Computed values

- hexagonal vanadium disilicide (P6₂22), vanadium self-interstitial: PBEsol + transition-state theory with r2SCAN vibrations (remark: the same calculation in r2SCAN missed its lab check on diffusion in compounds) log10 of the defect's own diffusion coefficient in cm²/s at 300 °C (along c) -13.1
- isolated Cu adatom on an (210)-oriented fcc Cu surface, ideal cut: RPBE + transition-state theory with r2SCAN vibrations (remark: the same calculation in r2SCAN missed its lab check; this ideal face wouldn't be stable in equilibrium) log10 of the defect's own diffusion coefficient in cm²/s at 300 °C (along [001]) -6.8
- adatom of lithium on the L12 Al₃Li(110) surface terminated by both aluminum and lithium, top atoms shifted to the lowest form found in the cut's own cell: PBEsol + transition-state theory with r2SCAN vibrations (remark: the same calculation in r2SCAN missed its lab check on pure metals' adatoms; this form of the face wouldn't be stable in equilibrium) log10 of the defect's own diffusion coefficient in cm²/s at 300 °C (along [001]) -6.1
- Co adatom on Si-terminated fluorite CoSi2(111), ideal cut, lowest-energy termination: r2SCAN + transition-state theory with r2SCAN vibrations (remark: this method missed its lab check on pure metals' adatoms; the vibrations may not be converged with the k-points; a lower form of the defect may exist; the vibrations' electronic state is unsure; this ideal face wouldn't be stable in equilibrium) log10 of the defect's own diffusion coefficient in cm²/s at 300 °C -15.6, log10 of the surface mass-transport diffusivity δD in cm³/s at 100 °C (stoichiometric crystal) -38.5, log10 of the surface mass-transport diffusivity δD in cm³/s at 300 °C (stoichiometric crystal) -29.0, log10 of the surface mass-transport diffusivity δD in cm³/s at 400 °C (stoichiometric crystal) -26.4
- hexagonal palladium silicide (P6̄2m), Pdᵢ: PBEsol + transition-state theory with r2SCAN vibrations (remark: the same calculation in r2SCAN missed its lab check on diffusion in compounds; the vibrations may not be converged with the k-points; the crystal distorts easily, so it may depend on the cell; may be far off, as the crystal is nearly unstable; an unusually small prefactor, for which the harmonic approximation is untested) log10 of the defect's own diffusion coefficient in cm²/s at 300 °C (along c) -15.6
- single silicon atom adsorbed on the Si/Ti-terminated (001) facet of TiSi₂ in the C49 structure, ideal cut: r2SCAN + transition-state theory with r2SCAN vibrations (remark: this method missed its lab check on pure metals' adatoms; this ideal face wouldn't be stable in equilibrium) log10 of the defect's own diffusion coefficient in cm²/s at 300 °C (across [100]) -15.3
- the Sc vacancy on Al-terminated L12 Al3Sc(110), ideal cut, lowest-energy termination: r2SCAN + transition-state theory with r2SCAN vibrations (remark: this method missed its lab check on pure metals' adatoms; a lower path may exist) log10 of the defect's own diffusion coefficient in cm²/s at 300 °C (along [001]) -20.2, log10 of the surface mass-transport diffusivity δD in cm³/s at 100 °C (along [001], stoichiometric crystal) -52.9, log10 of the surface mass-transport diffusivity δD in cm³/s at 300 °C (along [001], stoichiometric crystal) -36.8, log10 of the surface mass-transport diffusivity δD in cm³/s at 400 °C (along [001], stoichiometric crystal) -32.4
- Si adatom on NiSi(010) (MnP-type, Ni/Si-terminated), ideal cut: PBEsol + transition-state theory with r2SCAN vibrations (remark: the same calculation in r2SCAN missed its lab check on pure metals' adatoms; its lowest form is Si on Ni's site plus Ni adatom; this ideal face wouldn't be stable in equilibrium) log10 of the defect's own diffusion coefficient in cm²/s at 300 °C (along [100]) -9.0
- ZrAl (Cmcm), Zr vacancy: RPBE + transition-state theory with r2SCAN vibrations (remark: the same calculation in r2SCAN missed its lab check on diffusion in compounds; its lowest form is Al vacancy plus Al on Zr's site) log10 of the defect's own diffusion coefficient in cm²/s at 300 °C (along c) -15.8
- Si adatom on LuSi(001) (CrB-type, Lu/Si-terminated), ideal cut: PBEsol + transition-state theory with r2SCAN vibrations (remark: the same calculation in r2SCAN missed its lab check on pure metals' adatoms; this ideal face wouldn't be stable in equilibrium) log10 of the defect's own diffusion coefficient in cm²/s at 300 °C (along [100]) -14.5
- hexagonal intermetallic Zr₄Al₃ (P6/mmm), Vac_Zr: r2SCAN + transition-state theory with r2SCAN vibrations (remark: this method missed its lab check on diffusion in compounds; uses lower magnetic states in which it wasn't relaxed) log10 of the defect's own diffusion coefficient in cm²/s at 300 °C (along c) -5.5
- Pt2Al3 (P-3m1), interstitial Al: PBEsol + transition-state theory with r2SCAN vibrations (remark: the same calculation in r2SCAN missed its lab check on diffusion in compounds) log10 of the defect's own diffusion coefficient in cm²/s at 300 °C (along c) -7.5
- ZrSi2 (Cmcm), Si vacancy: r2SCAN + transition-state theory with r2SCAN vibrations (remark: this method missed its lab check on diffusion in compounds) log10 of the defect's own diffusion coefficient in cm²/s at 300 °C (along b) -15.1
- the Al adatom on Al-terminated D513 Ni2Al3(10-10), ideal cut, lowest-energy termination: PBEsol + transition-state theory with r2SCAN vibrations (remark: the same calculation in r2SCAN missed its lab check on pure metals' adatoms) log10 of the defect's own diffusion coefficient in cm²/s at 300 °C (along [010]) -7.4
- cubic lithium aluminide (Fd3̄m), Vac_Al: RPBE + transition-state theory with r2SCAN vibrations (remark: the same calculation in r2SCAN missed its lab check on diffusion in compounds; its lowest form is Li vacancy plus Li on Al's site) log10 of the defect's own diffusion coefficient in cm²/s at 300 °C -12.9
- orthorhombic yttrium monosilicide (Cmcm), Vac_Si: PBEsol + transition-state theory with r2SCAN vibrations (remark: the same calculation in r2SCAN missed its lab check on diffusion in compounds; a lower path may exist) log10 of the defect's own diffusion coefficient in cm²/s at 300 °C (along b) -37.4
- tetragonal zirconium trialuminide (I4/mmm), zirconium-on-aluminum-site plus aluminum monovacancy pair, D023 structure: RPBE + transition-state theory with r2SCAN vibrations (remark: the same calculation in r2SCAN missed its lab check on diffusion in compounds; may not be converged with the cell's size) log10 of the defect's own diffusion coefficient in cm²/s at 300 °C (along c) -20.2
- orthorhombic intermetallic Al₂Ti (Cmmm), Tiᵢ, with the a axis shorter than b: RPBE + transition-state theory with r2SCAN vibrations (remark: the same calculation in r2SCAN missed its lab check on diffusion in compounds; a lower path may exist; may not be converged with the cell's size) log10 of the defect's own diffusion coefficient in cm²/s at 300 °C (along c) -12.8
- Si adatom on Ni-terminated δ-Ni2Si(100), ideal cut, lowest-energy termination: RPBE + transition-state theory with r2SCAN vibrations (remark: the same calculation in r2SCAN missed its lab check on pure metals' adatoms) log10 of the defect's own diffusion coefficient in cm²/s at 300 °C (along [010]) -9.6, log10 of the surface mass-transport diffusivity δD in cm³/s at 100 °C (along [010], stoichiometric crystal) -28.6, log10 of the surface mass-transport diffusivity δD in cm³/s at 300 °C (along [010], stoichiometric crystal) -22.3, log10 of the surface mass-transport diffusivity δD in cm³/s at 400 °C (along [010], stoichiometric crystal) -20.5
- the Ca vacancy on Ca-terminated C15 Al2Ca(311), ideal cut, lowest-energy termination: RPBE + transition-state theory with r2SCAN vibrations (remark: the same calculation in r2SCAN missed its lab check on pure metals' adatoms; its lowest form is Al vacancy plus Al on Ca's site; a lower path may exist; this ideal face wouldn't be stable in equilibrium) log10 of the defect's own diffusion coefficient in cm²/s at 300 °C (along [0-11]) -11.7, log10 of the surface mass-transport diffusivity δD in cm³/s at 100 °C (along [0-11], stoichiometric crystal) -35.8, log10 of the surface mass-transport diffusivity δD in cm³/s at 300 °C (along [0-11], stoichiometric crystal) -27.1, log10 of the surface mass-transport diffusivity δD in cm³/s at 400 °C (along [0-11], stoichiometric crystal) -24.7
- missing silicon atom on the C49 HfSi₂(001) surface terminated by a mixed hafnium–silicon layer, ideal cut: RPBE + transition-state theory with r2SCAN vibrations (remark: the same calculation in r2SCAN missed its lab check on pure metals' adatoms; this ideal face wouldn't be stable in equilibrium) log10 of the defect's own diffusion coefficient in cm²/s at 300 °C (across [100]) -18.3, log10 of the surface mass-transport diffusivity δD in cm³/s at 100 °C (across [100], stoichiometric crystal) -48.1, log10 of the surface mass-transport diffusivity δD in cm³/s at 300 °C (across [100], stoichiometric crystal) -34.4, log10 of the surface mass-transport diffusivity δD in cm³/s at 400 °C (across [100], stoichiometric crystal) -30.6
- Ru_ad on Ru/Si-terminated RuSi(211) (CsCl type), ideal cut: r2SCAN + transition-state theory with r2SCAN vibrations (remark: this method missed its lab check on pure metals' adatoms; its lowest form is Ru on Si's site plus Si adatom; may include the magnetism of the slab's underside; uses lower magnetic states in which it wasn't relaxed; this ideal face wouldn't be stable in equilibrium) log10 of the defect's own diffusion coefficient in cm²/s at 300 °C (along [01-1]) -17.2, log10 of the surface mass-transport diffusivity δD in cm³/s at 100 °C (along [01-1], stoichiometric crystal) -62.6, log10 of the surface mass-transport diffusivity δD in cm³/s at 300 °C (along [01-1], stoichiometric crystal) -44.0, log10 of the surface mass-transport diffusivity δD in cm³/s at 400 °C (along [01-1], stoichiometric crystal) -38.9
- the Ru adatom on Al/Ru-terminated Os2Al3-type Ru2Al3(110), ideal cut: RPBE + transition-state theory with r2SCAN vibrations (remark: the same calculation in r2SCAN missed its lab check on pure metals' adatoms; its lowest form is Ru on Al's site plus Al adatom; uses lower magnetic states in which it wasn't relaxed; this ideal face wouldn't be stable in equilibrium) log10 of the defect's own diffusion coefficient in cm²/s at 300 °C (across [-110]) -12.1, log10 of the surface mass-transport diffusivity δD in cm³/s at 100 °C (across [-110], stoichiometric crystal) -44.9, log10 of the surface mass-transport diffusivity δD in cm³/s at 300 °C (across [-110], stoichiometric crystal) -32.6, log10 of the surface mass-transport diffusivity δD in cm³/s at 400 °C (across [-110], stoichiometric crystal) -29.2
- Al adatom on Al/Ta-terminated D022 Al3Ta(112), ideal cut: r2SCAN + transition-state theory with r2SCAN vibrations (remark: this method missed its lab check on pure metals' adatoms; uses lower magnetic states in which it wasn't relaxed) log10 of the defect's own diffusion coefficient in cm²/s at 300 °C (along [11-1]) -3.9, log10 of the surface mass-transport diffusivity δD in cm³/s at 100 °C (along [11-1], stoichiometric crystal) -21.1, log10 of the surface mass-transport diffusivity δD in cm³/s at 300 °C (along [11-1], stoichiometric crystal) -17.1, log10 of the surface mass-transport diffusivity δD in cm³/s at 400 °C (along [11-1], stoichiometric crystal) -16.1